| formula | symmetry | case | theory | remark | result |
|---|---|---|---|---|---|
| Al8P3As5 | Cm, #8 | Cm order with 46% unlike pairs | PBE | doubtful | effective mass of electrons 0.33 m_0 |
| Cd7S5Se2 | R3m | - | MACE-MPA-0 (machine-learned potential) | - | bulk modulus K 47 GPa |